First-principles data

Q: What does r2SCAN with HSE06 band edges give for the interface between Hf3Si2 and Cd2SeTe(001) (remark: this method failed a lab check: a barrier's change between two contacts on one III–V crystal; this method failed a lab check: a barrier's change between two nitrides or other such compounds on Si or Ge)?
A: The electron barrier is -0.229 eV and the hole barrier is 1.33 eV.

Task: estimate the r2SCAN+rVV10 with HSE06 band edges result for a TmMg(111) (Pm-3m) contact on InF3(0001) (R-3c) (remark: this method failed a lab check: a barrier's change between two metals on one substrate; 4f levels left out).
Answer: electron barrier 0.0499 eV and hole barrier 6.39 eV

Task: estimate the r2SCAN+rVV10 with HSE06 band edges result for Pm-3m Pd3Sn(100) on Fm-3m CaS(100) (remark: this method failed a lab check: a barrier's change between two metals on one substrate).
Answer: electron barrier 1.14 eV and hole barrier 2.26 eV

Q: What does r2SCAN with HSE06 band edges give for the interface between WSi2 and BAs(110) (remark: this method failed a lab check: a barrier's change between two contacts on one III–V crystal; this method failed a lab check: a barrier's change between two nitrides or other such compounds on Si or Ge)?
A: The electron barrier is 1.51 eV and the hole barrier is 0.253 eV.

Q: What does r2SCAN+rVV10 with HSE06 band edges give for a Co(0001) (P63/mmc) contact on SiO2(101) (P41212) (remark: this method failed a lab check: a barrier's change between two metals on one substrate)?
A: The electron barrier is 3.24 eV and the hole barrier is 4.32 eV.

Task: estimate the r2SCAN+rVV10 with HSE06 band edges result for a HfIr3(110) (Pm-3m) contact on ZnS(110) (F-43m) (remark: this method failed a lab check: a barrier's change between two metals on one substrate).
Answer: electron barrier 1.37 eV and hole barrier 2.03 eV

Task: estimate the r2SCAN+rVV10 with HSE06 band edges result for the Ru(0001)–single-layer antimonene interface (remark: this method failed a lab check: a barrier's change between two contacts, against spectra).
Answer: electron barrier 0.895 eV and hole barrier 0.575 eV

Task: estimate the r2SCAN+rVV10 with HSE06 band edges result for an YB12(100) (Fm-3m) contact on MgS(100) (Fm-3m) (remark: this method failed a lab check: a barrier's change between two metals on one substrate).
Answer: electron barrier 1.49 eV and hole barrier 2.35 eV

Task: estimate the r2SCAN+rVV10 with HSE06 band edges result for Pmmn TaNi3(001) on I-42d ZnSiAs2(110) (remark: this method failed a lab check: a barrier's change between two metals on one substrate).
Answer: electron barrier 1.03 eV and hole barrier 0.659 eV

Q: What does r2SCAN+rVV10 with HSE06 band edges give for P6/mmm YGa2(10-11) on I-42d CdGeAs2(110) (remark: this method failed a lab check: a barrier's change between two metals on one substrate)?
A: The electron barrier is -0.226 eV and the hole barrier is 0.679 eV.

Task: estimate the r2SCAN+rVV10 with HSE06 band edges result for a Ti2N(111) (P42/mnm) contact on Sb2S3(100) (Pnma) (remark: this method failed a lab check: a barrier's change between two metals on one substrate).
Answer: electron barrier 0.947 eV and hole barrier 0.838 eV

Task: estimate the r2SCAN+rVV10 with HSE06 band edges result for a Co2MnSi(110) (Fm-3m) contact on CaSnO3(100) (Pnma) (remark: this method failed a lab check: a barrier's change between two metals on one substrate).
Answer: electron barrier 0.205 eV and hole barrier 4.00 eV

Task: estimate the r2SCAN+rVV10 with HSE06 band edges result for a TiSb2(110) (I4/mcm) contact on ZrO2(110) (P21/c) (remark: this method failed a lab check: a barrier's change between two metals on one substrate).
Answer: electron barrier 1.15 eV and hole barrier 4.05 eV

Task: estimate the r2SCAN+rVV10 with HSE06 band edges result for a W5Si3(100) (I4/mcm) contact on C(100) (Fd-3m), lattice match 2 (remark: this method failed a lab check: a barrier's change between two metals on one substrate).
Answer: electron barrier 3.98 eV and hole barrier 1.32 eV

Task: estimate the r2SCAN+rVV10 with HSE06 band edges result for a LiPb(10-11) (R-3m) contact on LiF(100) (Fm-3m) (remark: this method failed a lab check: a barrier's change between two metals on one substrate).
Answer: electron barrier 6.31 eV and hole barrier 5.53 eV

Q: What does r2SCAN+rVV10 with HSE06 band edges give for a RuO2(110) (P42/mnm) contact on CuI(110) (F-43m) (remark: this method failed a lab check: a barrier's change between two metals on one substrate)?
A: The electron barrier is 1.98 eV and the hole barrier is 0.575 eV.